DFT results

orthorhombic B6TiZr2 (Pbam, No. 55) was studied in r2SCAN meta-GGA, where its mass per unit volume equals 5.48 g cm⁻³, its energy relative to the most stable decomposition products equals 168 meV atom⁻¹, its cohesive energy equals 6.83 eV atom⁻¹ and its electronic density of states at the Fermi level N(EF) equals 0.15 per eV per atom.

trigonal Ga4N4OZn (P3m1, No. 156) was studied in HSE06 with spin-orbit coupling where it matters, over all directions, where its electron effective mass m* equals 0.32 m_0.

hexagonal LaO6Ta3 (P63/mcm, No. 193) was studied in HSE06 hybrid DFT, where its volume equals 13 Å3/atom.

Within HSEsol, ZnSi2PN5 (Cmc21) is found to have a net magnetic moment μ of 0.0 μB per atom.